formula; system; functional; remark; result
RuH(PF2)2 adsorbed on the Ru (0001) facet; -; r2SCAN+rVV10//rev-vdW-DF2; "the same calculation in rev-vdW-DF2 missed its lab check; some starts fell apart, so it may be short-lived"; formation energy (against Ru(s), HF(g), PH3(g) and H2(g)) -5.50 eV
H_i in a-Ga-Zn-O (Ga:Zn = 1:1); per-site values, averaged; HSE06 (relaxed in HSE06); "a learned potential made the glass; not checked against measurements; some of its traps are shallow in r2SCAN, and may ionise in a larger cell"; energy as a hydroxyl beside two trapped electrons less that as a hydride (charge -1) -0.16 eV
gaseous SiF3(hfac)⁻; doublet, anion of: trifluoro(hexafluoroacetylacetonato)silane; ωB97X-D3(BJ); -; "smallest F-Si-O angle 86 degrees; largest F-Si-O angle 177 degrees; O-Si-O angle 93 degrees"
amorphous In-Ga-Zn-O (In:Ga:Zn = 2:1:1); "O atom (bonded to 2 In and 1 Ga; 2.52 Å from the defect) at an O vacancy holding one H (charge +1; as H on metal; the missing O was bonded to 1 In, 1 Ga and 2 Zn; nearest metals In at 1.9 Å, Zn at 2.0 Å, Zn at 2.1 Å, Ga at 2.2 Å and Ga at 3.6 Å)"; r²SCAN; "such values missed their lab check; a learned potential made the glass"; "quadrupole coupling C_Q of ¹⁷O -4.02 MHz; field-gradient asymmetry η 0.88"
In-Zn-O in the amorphous phase (In:Zn at. ratio 1:5); "O atom (bonded to 4 Zn; 2.98 Å from the defect) at an O vacancy holding one H (charge -1; as H on metal; the missing O was bonded to 4 Zn; nearest metals Zn at 1.8 Å, Zn at 1.9 Å, Zn at 2.1 Å, Zn at 2.7 Å and Zn at 3.1 Å)"; HSE06 on r2SCAN geometries; "such values missed their lab check; a learned potential made the glass; it may ionize in a larger cell; metals trap two of the electrons, and in HSE06 such forms are almost never as stable as charge +1"; quadrupole coupling C_Q of ¹⁷O -2.18 MHz
B–O bond cleavage in BF2-OSi(OH)3 (a borosilicate glass cluster model) by OH⁻ in aqueous solution; associative attack at 1 molar etchant, with 3 more water molecules included explicitly; ωB97M-V/C-PCM//B3LYP-D4; "this method missed its lab check; rough, as its top isn't a saddle"; "Gibbs energy barrier at 25 °C (largest rise from the reactants or any minimum reached first) 102.6 kJ/mol; log10 of the Eyring rate per bond in s⁻¹ (25 °C, 1 mol/L of etchant) -5.2"
CH2OH* → CHOH* + H* on Ir(111); -; r2SCAN+rVV10//rev-vdW-DF2; not checked against measurements; reaction energy (each species adsorbed separately) -0.33 eV
oxygen at a coherent Σ3 (111)[1-10] twin boundary in face-centered cubic copper; interstitial segregant, 3.01 atoms/nm² of boundary; r2SCAN + Landauer transport; this method missed its lab check on pure metals' clean boundaries; "specific resistance added to the clean boundary's 0.401 fΩ m²; specific resistance 0.427 fΩ m²; mean electron reflection probability 32.3 %; Landauer conductance per area 0.7553 ×10¹⁵ S/m²"
surface reaction CH3CH2C* → CH3CHC* + H* on the Al-terminated γ-TiAl(110) surface; -; harmonic transition-state theory on r2SCAN+rVV10//rev-vdW-DF2; "the same calculation in rev-vdW-DF2 missed its lab check on barriers; the slab's lower magnetic state isn't used"; "log10 of the forward rate constant in s⁻¹ (200 °C) 3.8; log10 of the forward rate constant in s⁻¹ (300 °C) 5.4; log10 of the forward rate constant in s⁻¹ (400 °C) 6.5; log10 of the backward rate constant in s⁻¹ (300 °C, per site at unit coverages) 4.5"
reaction MoCp2* + O* → Mo(cyclo[CCHCHCHCH])(Cp)* + OH* on Mo(321); -; rev-vdW-DF2; the barrier may be far too high, as the path may not begin at the reactant's lowest pose; "C-H distance in the transition state (breaking bond) 1.51 Å; H-O distance in the transition state (forming bond) 1.25 Å; magnitude of the transition state's imaginary frequency (rigid slab) 1545 cm-1; net Bader charge on the adsorbate in the transition state -2.91 e; zero-point correction to the forward barrier -0.23 eV"
gaseous HfCpF3; name: (cyclopentadienyl)trifluorohafnium; ωB97M-V//ωB97X-D3(BJ); -; change in the cation's energy on relaxing from the neutral's geometry -0.49 eV
Br-substituted a-HfO2 (initially bare, 0.8 O nm⁻² replaced, 2 Br for each); reaction O(surface) + 2 HBr(g) → 2 Br(surface) + H2O(g), simulation cell with a 1.20 nm² cross-section parallel to the surface; r2SCAN+rVV10; "not checked against measurements; one patch of a glass that a learned potential made"; mean reaction energy (from zero up to this coverage) -2.91 eV
wurtzite AlN with La on 16.7% of the cation sites, with the dopants filling adjacent basal planes in turn; stress-free, Al40La8N48 cell; HSE06 on r2SCAN+rVV10 geometries; this method missed its lab check; calculated band gap (counting any defect levels) 2.7 eV
conversion of MoO2Cl2 and SiH3N(CH3)2 into MoO2(N(CH3)2)Cl and SiH3Cl by ligand exchange in the vapor phase; -; ωB97X-D3(BJ); -; "Mo-N distance (new bond in the first product) 1.89 Å; Mo-N Mayer bond order (new bond in the first product) 1.05; Hirshfeld charge on the Mo in the first product 0.88 e; Si-Cl distance (new bond in the second product) 2.05 Å; Si-Cl Mayer bond order (new bond in the second product) 1.13; Hirshfeld charge on the Si in the second product 0.34 e"
pristine p(2×2)-reconstructed Si(100) with buckled dimers; Cl atom (bonded to Si of the surface) of the adsorbed product of the step MoO2Cl2 → MoO2Cl* + Cl*, coverage = 0.85/nm2; r2SCAN on r2SCAN+rVV10 geometries; "the product may have lower forms; less sure, as electrons probably drifted into a level that the hole pulls down"; "Bader charge of Cl (with the core hole, counting its charge) -0.02 e; adsorbate's gain of Bader electrons with the core hole (which overstates the charge transfer) 0.19"
the gas-phase reaction AuMe(CNMe) → AuMe + CNMe; CNMe: methyl isocyanide; PBE0-D3(BJ); -; "Au-C distance to the leaving ligand in the reactant 1.957 Å; total Wiberg-Mayer bond order to the leaving ligand 0.61; relaxed force constant of the bond that breaks 236 N/m; Bader charge on the leaving ligand in the reactant 0.12 e; electronic dissociation energy to unrelaxed fragments 186 kJ/mol"
gaseous Al(acac); name: (acetylacetonato)aluminium; ωB97M-V//ωB97X-D3(BJ); -; "change in the cation's energy on relaxing from the neutral's geometry -0.50 eV; change in the anion's energy on relaxing from the neutral's geometry -0.30 eV"
(010)-oriented α-phase MoO3 (initially adsorbate-free) with 2 F substituted per O removed, at 0.8 O removed per nm²; reaction O(surface) + F2(g) → 2 F(surface) + 1/2 O2(g), simulation cell with a 1.29 nm² cross-section parallel to the surface; r2SCAN+rVV10; "not checked against measurements; the slab may be too thin"; mean reaction energy (from zero up to this coverage) -3.14 eV
gaseous Zr(OH)2⁺; doublet, cation of: dihydroxozirconium; ωB97X-D3(BJ); -; "zero-point energy 0.708 eV; lowest harmonic wavenumber 159 cm-1; highest harmonic wavenumber 3902 cm-1"
wurtzite GaN with Mg on 8.33% of the cation sites and Ge on 8.33% of the cation sites; stress-free, one quasi-random Ga40Mg4Ge4N48 cell, single domain; DFT-LDA; not checked against measurements; "piezoelectric constant e33 0.86 C/m²; piezoelectric constant e31 -0.47 C/m²; piezoelectric constant e15 -0.33 C/m²; piezoelectric constant e31,f of a clamped film -0.70 C/m²"
Ag–Te pair (neutral atoms, isolated); most stable electronic state found, E = 0 for the dissociated atoms; scalar-relativistic ωB97M-V; not checked against measurements; "interaction energy (0.35 Å apart) 9130.2 eV; interaction energy (0.4 Å apart) 6332.6 eV; interaction energy (0.45 Å apart) 4595.6 eV; interaction energy (0.5 Å apart) 3421.6 eV; interaction energy (0.6 Å apart) 1945.9 eV; interaction energy (0.7 Å apart) 1125.6 eV"
reaction InH3(C2H4)(g) + e⁻ → InH3⁻(g) + C2H4(g); -; ωB97M-V//ωB97X-D3(BJ); not checked against measurements; thermochemical threshold energy at 0 K -0.18 eV
otherwise H-terminated 4H-SiC(000-1); reaction H(g) + SiH3* → SiH2* + H2(g) (abstraction by a radical) at a surface C atom, H adsorbed on a neighboring C atom, simulation cell of 0.98 nm²; RPBE//r2SCAN+rVV10; not checked against measurements; "adsorption energy before reaction (negative if bound) 0.07 eV; reaction energy (from the separated reactants to the separated products) -0.80 eV; reaction energy (from the separated reactants to the adsorbed products, before desorption) -0.79 eV; desorption energy of the gaseous product -0.01 eV"
am-Ga2O3; "O atom (neighbours Ga at 1.83 Å (which has 4 O), Ga at 1.92 Å (5 O), Ga at 1.99 Å (3 O); 3.23 Å from the defect) at an O vacancy (charge 0; the missing O was bonded to 3 Ga; nearest metals Ga at 1.6 Å, Ga at 1.6 Å, Ga at 3.0 Å, Ga at 3.1 Å and Ga at 3.8 Å), spectral broadening 1 eV, measured ZnO peak used as the energy calibration standard"; r2SCAN with half a core hole; "not checked against measurements; a learned potential made the glass"; "peak cross-section of the O K-edge absorption (1st of 2 peaks) 1.45 Mb; peak cross-section of the O K-edge absorption (2nd of 2 peaks) 0.53 Mb"